First-principles data

According to r2SCAN+rVV10, YPd4Al8 in I4/mmm, No. 139 has a G of 81 GPa and an elastic modulus of 202 GPa.